Relaxed structures from a DFT study of interstitial Li at the P core of the 30° Shockley partial in InP (F-43m)

They can include metastable forms and reference structures, such as a clean host or a free molecule. Learned potentials proposed many of the starting structures, and made any amorphous part.

The defect in the dipole's cell (In288LiP288, charge -1), relaxed in r2SCAN:
577
Lattice="22.3452 -20.4671 0.9988 21.172 20.4671 -0.9253 0 0 16.707" pbc="T T T"
P 13.011 9.794 -0.404
In 27.557 7.229 -0.255
P 27.524 9.786 -0.255
In 15.439 10.634 -0.273
In 29.918 10.67 -0.342
P 17.901 6.389 -0.227
P 25.151 6.378 -0.194
In 20.319 7.23 -0.191
P 20.293 9.786 -0.205
In 22.707 10.636 -0.2
P 15.47 13.195 -0.246
P 22.713 13.192 -0.159
In 17.894 14.044 -0.167
In 25.122 14.053 -0.195
In 25.223 3.822 -0.135
P 17.965 16.6 -0.071
P 25.16 16.605 -0.108
In 15.759 0.437 0.02
In 22.942 0.415 0.021
In 20.39 17.468 -0.046
P 13.394 -0.431 0.132
In 27.999 -2.981 0.234
In 13.482 -2.981 0.267
P 30.532 -7.233 0.392
P 32.977 -3.743 0.369
In 11.151 -6.424 0.451
In 32.951 -6.323 0.484
P 11.128 -3.896 0.454
P 8.744 -7.257 0.623
In 6.388 -2.97 0.761
In 35.417 -2.928 0.852
P 6.508 -0.423 0.97
In 4.15 0.442 0.985
P 42.947 -0.442 1.127
In 40.559 0.424 1.182
P 35.618 -0.396 1.285
P 4.423 2.993 1.258
In 6.883 3.8 1.345
P 6.933 6.371 1.439
In 35.928 3.885 1.519
P 35.974 6.436 1.554
In 9.366 7.201 1.62
P 11.886 2.92 1.743
P 33.523 3.127 1.69
In 31.15 7.297 1.701
P 31.133 9.843 1.728
In 11.798 10.673 1.666
P 9.802 -0.564 1.793
P 14.248 6.382 1.766
P 28.768 6.39 1.827
P 16.659 9.788 1.825
In 26.316 10.632 1.84
In 14.286 3.818 1.85
In 28.83 3.83 1.888
P 21.529 6.376 1.904
In 16.669 7.228 1.851
In 23.94 7.225 1.894
P 23.909 9.78 1.885
In 19.079 10.635 1.882
P 19.099 13.193 1.923
P 26.309 13.184 1.881
In 21.516 14.05 1.938
P 31.264 -0.456 1.977
P 19.186 2.976 1.953
P 26.432 2.97 1.956
In 21.598 3.82 1.968
P 21.578 16.607 2.036
In 23.994 17.479 2.003
P 16.919 -0.423 2.149
P 24.179 -0.444 2.104
In 19.323 0.424 2.115
In 26.578 0.415 2.069
In 12.061 0.375 2.185
P 19.53 -17.483 2.304
In 21.94 -16.622 2.261
P 22.011 -14.062 2.342
P 19.587 -7.238 2.347
In 21.999 -6.394 2.335
P 21.932 -3.839 2.255
In 17.076 -2.975 2.278
In 24.345 -2.995 2.266
In 33.507 0.66 2.334
In 17.205 -13.193 2.397
In 24.429 -13.213 2.352
P 24.45 -10.653 2.376
P 17.207 -10.639 2.419
In 19.615 -9.794 2.373
In 26.874 -9.815 2.423
P 26.862 -7.254 2.385
In 14.739 -6.38 2.426
P 14.678 -3.826 2.369
P 29.235 -3.842 2.355
In 31.654 -2.953 2.393
In 12.367 -9.779 2.542
In 29.282 -6.4 2.46
In 9.915 -2.943 2.538
P 31.732 -10.687 2.565
P 12.336 -7.224 2.558
P 34.165 -7.218 2.601
In 7.536 -6.42 2.726
In 36.6 -6.398 2.83
P 7.555 -3.886 2.812
P 36.659 -3.839 2.923
In 39.107 -3.009 3.024
P 3.006 -0.429 3.101
In 7.893 0.406 3.065
In 0.613 0.431 3.166
P 39.365 -0.461 3.25
In 36.976 0.372 3.356
P 8.11 2.953 3.458
P 37.1 2.956 3.571
P 10.586 6.318 3.739
In 34.775 7.276 3.652
In 10.568 3.73 3.754
In 32.382 3.988 3.805
P 32.347 6.517 3.792
In 13.001 7.214 3.834
P 13.01 9.789 3.774
In 29.928 10.66 3.833
In 27.56 7.238 3.917
P 27.527 9.792 3.92
In 15.434 10.638 3.903
P 15.459 13.202 3.931
P 15.53 2.97 3.969
P 30.039 2.967 3.962
In 17.952 3.817 4.025
In 25.221 3.822 4.037
P 17.892 6.375 3.951
P 25.155 6.378 3.979
In 20.31 7.222 3.987
P 20.29 9.78 3.971
In 22.704 10.634 3.977
P 22.715 13.191 4.019
In 17.886 14.044 4.013
In 25.125 14.052 3.983
In 30.124 0.387 4.104
P 22.819 2.968 4.061
P 17.948 16.601 4.117
P 25.176 16.611 4.077
In 20.372 17.468 4.131
P 27.736 -0.454 4.193
P 20.577 -0.438 4.186
In 15.659 0.421 4.221
In 22.972 0.416 4.179
P 23.138 -17.475 4.346
In 25.565 -16.621 4.349
In 20.715 -2.989 4.332
In 18.32 -16.631 4.4
P 25.636 -14.06 4.444
In 20.803 -13.213 4.434
P 23.214 -7.247 4.431
In 18.376 -6.393 4.433
P 25.57 -3.852 4.373
P 18.312 -3.839 4.353
In 27.987 -2.997 4.417
P 13.24 -0.433 4.352
P 18.394 -14.068 4.471
In 28.065 -13.22 4.514
P 20.819 -10.652 4.459
P 28.096 -10.653 4.525
In 16.001 -9.795 4.512
In 23.234 -9.805 4.459
P 15.973 -7.243 4.49
In 25.634 -6.408 4.462
P 32.989 -3.73 4.543
In 13.465 -2.978 4.46
P 13.599 -10.646 4.591
In 30.523 -9.799 4.633
P 30.535 -7.224 4.569
In 11.116 -6.359 4.654
In 32.954 -6.314 4.66
P 11.059 -3.787 4.673
P 8.736 -7.26 4.801
In 6.419 -3.003 4.931
In 35.455 -2.971 5.022
P 6.663 -0.446 5.144
In 33.59 0.655 5.13
In 4.254 0.433 5.187
P 42.896 -0.439 5.299
In 40.504 0.426 5.376
P 4.435 2.99 5.44
P 35.833 -0.472 5.487
In 6.874 3.831 5.52
P 6.929 6.392 5.618
In 35.953 3.894 5.673
P 35.98 6.442 5.727
In 9.364 7.209 5.795
In 11.797 10.674 5.841
P 11.834 2.882 5.929
P 33.565 3.105 5.862
P 14.23 6.356 5.945
In 31.143 7.294 5.901
P 31.132 9.834 5.911
In 14.267 3.787 6.028
In 28.818 3.829 6.029
P 28.76 6.387 5.999
In 16.657 7.213 6.025
P 16.65 9.775 5.998
In 26.314 10.623 6.018
P 19.197 2.975 6.123
P 26.422 2.967 6.128
In 21.608 3.821 6.142
P 21.532 6.376 6.078
In 23.943 7.221 6.067
P 23.906 9.776 6.061
In 19.072 10.625 6.057
P 19.094 13.183 6.095
P 26.301 13.175 6.064
In 21.509 14.044 6.112
P 31.468 -0.383 6.181
P 21.565 16.601 6.204
In 23.975 17.478 6.173
P 16.989 -0.441 6.257
P 24.154 -0.45 6.289
In 19.376 0.424 6.257
In 26.543 0.413 6.266
In 21.93 -16.62 6.438
P 21.931 -3.842 6.432
In 17.107 -2.992 6.436
In 24.343 -2.999 6.445
P 19.516 -17.481 6.48
P 22.006 -14.06 6.518
In 24.424 -13.207 6.529
In 19.616 -9.796 6.549
P 19.587 -7.24 6.524
In 21.998 -6.397 6.513
P 14.72 -3.868 6.506
P 29.26 -3.818 6.529
In 12.104 0.386 6.529
In 17.211 -13.192 6.569
P 17.208 -10.639 6.594
P 24.451 -10.647 6.553
In 26.875 -9.806 6.606
P 26.87 -7.243 6.564
In 14.764 -6.42 6.585
In 29.293 -6.381 6.638
In 31.682 -2.907 6.57
P 31.731 -10.682 6.742
In 12.383 -9.845 6.686
P 12.373 -7.303 6.665
P 34.162 -7.218 6.778
In 7.532 -6.45 6.91
In 9.926 -3.104 6.88
In 36.596 -6.402 7.018
P 7.527 -3.906 7.019
P 36.645 -3.845 7.129
In 39.084 -2.993 7.209
P 2.986 -0.429 7.238
In 0.598 0.435 7.306
In 7.674 0.428 7.342
P 39.303 -0.44 7.459
In 36.914 0.455 7.604
P 8.088 2.957 7.626
P 9.951 -0.649 7.786
P 37.097 3.011 7.761
In 34.769 7.262 7.833
In 10.557 3.739 7.946
P 10.576 6.321 7.914
P 13.007 9.788 7.949
In 32.365 3.899 7.954
P 32.355 6.452 7.961
In 12.997 7.213 8.011
In 29.913 10.636 8.013
P 15.561 2.974 8.136
P 29.999 2.997 8.129
P 17.899 6.387 8.125
In 27.554 7.216 8.097
P 20.287 9.782 8.148
P 27.517 9.771 8.098
In 15.435 10.629 8.079
P 15.465 13.19 8.107
In 30.176 0.45 8.211
P 22.821 2.966 8.241
In 17.975 3.834 8.193
In 25.225 3.818 8.216
P 25.148 6.372 8.157
In 20.317 7.226 8.161
In 22.701 10.629 8.153
P 22.7 13.184 8.197
In 17.889 14.04 8.185
In 25.107 14.037 8.161
P 27.783 -0.438 8.342
P 17.955 16.597 8.281
P 25.123 16.59 8.253
In 20.377 17.467 8.307
P 13.545 -0.497 8.441
P 20.562 -0.436 8.373
In 15.878 0.44 8.356
In 22.96 0.413 8.368
P 23.134 -17.474 8.519
In 25.56 -16.617 8.527
P 18.318 -3.843 8.53
P 25.578 -3.842 8.549
In 20.719 -2.988 8.51
In 18.33 -16.618 8.584
P 25.633 -14.058 8.618
In 20.803 -13.206 8.613
P 20.82 -10.647 8.637
In 23.235 -9.8 8.638
P 23.217 -7.242 8.608
In 18.377 -6.398 8.612
In 25.637 -6.4 8.639
In 13.562 -3.05 8.618
In 27.997 -2.982 8.587
P 18.394 -14.057 8.652
In 28.064 -13.225 8.702
P 28.094 -10.658 8.707
In 15.995 -9.81 8.691
P 15.974 -7.256 8.671
P 30.531 -7.228 8.748
P 32.976 -3.741 8.722
P 13.588 -10.654 8.779
In 30.52 -9.803 8.812
In 11.186 -6.611 8.8
In 32.95 -6.321 8.838
P 11.246 -4.096 8.774
P 8.739 -7.292 8.978
In 6.341 -3.003 9.111
In 35.416 -2.926 9.205
P 6.417 -0.452 9.349
In 4.076 0.457 9.389
P 42.926 -0.442 9.463
In 40.543 0.427 9.526
P 35.618 -0.394 9.636
P 4.412 2.998 9.625
In 6.875 3.803 9.719
P 6.928 6.37 9.803
In 35.927 3.885 9.875
P 35.971 6.436 9.914
P 9.993 -0.688 10.046
P 33.522 3.126 10.045
In 9.362 7.198 9.982
In 11.795 10.671 10.019
P 11.898 2.937 10.078
P 14.25 6.385 10.118
In 31.149 7.281 10.057
P 31.135 9.826 10.085
In 14.316 3.828 10.196
In 28.829 3.823 10.243
P 28.765 6.383 10.182
In 16.674 7.229 10.204
In 23.942 7.222 10.247
P 16.656 9.787 10.178
P 23.905 9.776 10.238
In 19.077 10.632 10.236
In 26.314 10.62 10.194
P 26.299 13.172 10.234
P 31.263 -0.455 10.332
P 19.198 2.977 10.3
P 26.43 2.967 10.311
In 21.608 3.824 10.318
P 21.532 6.378 10.256
P 19.091 13.189 10.277
In 21.506 14.044 10.295
In 12.304 0.438 10.423
In 26.578 0.413 10.425
P 21.554 16.599 10.39
In 23.964 17.472 10.366
P 17.002 -0.438 10.484
P 24.178 -0.443 10.463
In 19.388 0.429 10.464
In 21.932 -16.617 10.617
P 21.933 -3.838 10.612
In 17.138 -2.991 10.623
In 24.346 -2.995 10.622
P 19.523 -17.48 10.658
P 22.005 -14.058 10.696
In 24.423 -13.21 10.709
P 24.446 -10.65 10.731
In 19.613 -9.795 10.728
P 26.858 -7.252 10.743
P 19.588 -7.239 10.705
In 21.999 -6.394 10.691
P 14.756 -3.879 10.705
P 29.233 -3.84 10.71
In 9.926 -3.262 10.736
In 31.652 -2.952 10.748
In 33.507 0.66 10.689
In 17.203 -13.195 10.752
P 17.205 -10.64 10.777
In 26.87 -9.813 10.786
In 14.776 -6.433 10.772
In 29.28 -6.398 10.817
P 31.729 -10.69 10.92
In 12.39 -9.858 10.899
P 12.389 -7.317 10.909
P 34.163 -7.22 10.954
In 7.527 -6.453 11.08
In 36.597 -6.4 11.183
P 7.522 -3.906 11.159
P 36.655 -3.84 11.276
In 39.102 -3.009 11.378
In 7.831 0.357 11.356
P 2.917 -0.438 11.459
In 0.546 0.439 11.518
P 39.361 -0.46 11.601
In 36.974 0.373 11.71
P 8.156 2.894 11.784
P 37.096 2.957 11.929
In 34.777 7.272 12.022
In 10.608 3.711 12.136
P 10.591 6.302 12.086
P 13.009 9.788 12.126
In 32.382 3.987 12.161
P 32.348 6.515 12.151
In 13.003 7.214 12.19
In 29.93 10.66 12.186
P 15.55 2.979 12.319
P 30.038 2.967 12.319
P 17.899 6.382 12.304
P 25.156 6.379 12.333
In 20.318 7.226 12.34
In 27.561 7.238 12.272
P 20.292 9.783 12.325
P 27.529 9.792 12.274
In 15.433 10.638 12.257
In 22.706 10.634 12.331
P 15.456 13.201 12.284
In 25.124 14.051 12.339
P 22.82 2.971 12.417
In 17.972 3.827 12.374
In 25.222 3.823 12.392
P 22.714 13.19 12.372
In 17.882 14.043 12.368
P 25.176 16.605 12.419
Li 11.004 -1.302 12.493
In 15.772 0.438 12.535
In 22.977 0.418 12.543
In 30.124 0.387 12.461
P 17.942 16.6 12.473
In 20.364 17.467 12.491
P 27.734 -0.453 12.551
P 13.366 -0.442 12.627
P 20.582 -0.434 12.563
P 23.126 -17.472 12.701
In 25.554 -16.614 12.717
P 18.323 -3.838 12.726
P 25.566 -3.849 12.731
In 20.725 -2.987 12.695
In 18.315 -16.629 12.756
P 18.39 -14.065 12.83
P 25.631 -14.055 12.799
In 20.799 -13.21 12.79
P 20.815 -10.649 12.817
In 23.23 -9.802 12.816
P 23.211 -7.244 12.789
In 18.382 -6.394 12.796
In 25.631 -6.405 12.819
In 13.554 -3.037 12.777
In 27.985 -2.996 12.773
In 28.066 -13.233 12.886
P 28.097 -10.663 12.883
In 16.003 -9.799 12.877
P 15.979 -7.246 12.866
P 30.534 -7.228 12.923
P 11.127 -3.868 12.939
P 32.989 -3.732 12.897
P 13.603 -10.652 12.979
In 30.521 -9.804 12.99
In 11.155 -6.438 12.969
In 32.953 -6.316 13.014
P 8.746 -7.257 13.153
In 6.405 -2.959 13.3
In 35.455 -2.971 13.377
P 6.576 -0.417 13.467
In 4.194 0.427 13.511
In 33.593 0.653 13.486
P 42.872 -0.441 13.665
In 40.486 0.426 13.736
P 35.836 -0.473 13.843
P 4.436 2.981 13.788
In 6.905 3.755 13.878
In 35.953 3.895 14.034
P 6.942 6.338 13.966
P 35.981 6.444 14.096
In 9.368 7.19 14.149
P 33.565 3.104 14.218
In 11.795 10.67 14.195
P 11.902 2.929 14.283
P 14.252 6.386 14.297
In 31.144 7.305 14.256
P 31.133 9.847 14.268
P 9.846 -0.553 14.41
In 14.305 3.825 14.388
In 28.818 3.834 14.385
P 21.535 6.379 14.433
P 28.762 6.394 14.355
In 16.673 7.231 14.38
In 23.946 7.226 14.422
P 16.659 9.79 14.352
P 23.913 9.782 14.415
In 19.08 10.633 14.412
In 26.321 10.634 14.372
P 19.099 13.19 14.449
P 26.316 13.187 14.413
P 31.47 -0.383 14.535
P 19.195 2.979 14.481
P 26.422 2.971 14.485
In 21.607 3.823 14.498
In 21.514 14.047 14.467
In 23.988 17.477 14.525
P 16.958 -0.428 14.644
In 19.356 0.428 14.628
In 26.541 0.416 14.625
P 21.574 16.603 14.556
P 24.152 -0.446 14.654
P 19.511 -17.481 14.835
In 21.922 -16.617 14.795
P 21.928 -3.839 14.799
In 17.101 -2.981 14.8
In 24.34 -2.996 14.805
In 12.129 0.413 14.786
P 22.003 -14.058 14.873
In 17.21 -13.188 14.931
In 24.421 -13.205 14.886
P 24.45 -10.645 14.906
In 19.614 -9.792 14.91
P 19.584 -7.236 14.891
P 26.87 -7.243 14.917
In 21.996 -6.394 14.873
P 14.708 -3.844 14.895
P 29.261 -3.819 14.883
In 31.682 -2.908 14.924
P 17.206 -10.634 14.962
In 26.875 -9.807 14.959
In 14.758 -6.399 14.95
In 29.293 -6.382 14.991
P 31.731 -10.696 15.093
In 12.376 -9.804 15.062
P 12.358 -7.254 15.056
P 34.162 -7.221 15.131
In 9.935 -2.971 15.12
In 7.542 -6.411 15.263
In 36.595 -6.403 15.373
P 7.557 -3.874 15.354
P 36.645 -3.846 15.484
In 39.085 -2.995 15.567
P 2.97 -0.431 15.586
In 0.592 0.436 15.664
In 7.878 0.371 15.678
P 39.305 -0.443 15.826
In 36.916 0.452 15.964
P 8.14 2.928 15.994
P 37.1 3.007 16.117
In 34.764 7.287 16.194
In 10.593 3.735 16.314
In 32.367 3.907 16.308
P 10.59 6.322 16.266
P 32.356 6.46 16.316
In 13.004 7.22 16.366
P 15.555 2.984 16.5
P 30.001 3.002 16.483
In 30.179 0.453 16.564
P 22.817 2.969 16.598
In 17.966 3.834 16.553
P 20.539 -0.432 16.743
P 27.786 -0.436 16.696
P 23.137 -17.473 16.868
In 18.331 -16.62 16.941
In 25.566 -16.619 16.874
P 18.294 -3.829 16.903
P 25.58 -3.842 16.904
In 20.701 -2.984 16.872
P 18.397 -14.059 17.008
P 25.637 -14.059 16.967
In 20.805 -13.207 16.969
In 28.074 -13.24 17.041
P 20.823 -10.648 16.992
In 23.237 -9.801 16.993
P 15.956 -7.232 17.044
P 23.22 -7.242 16.963
In 18.363 -6.386 16.973
In 25.639 -6.399 16.992
P 28.098 -10.669 17.052
P 13.579 -10.624 17.149
In 15.988 -9.788 17.053
In 30.522 -9.808 17.161
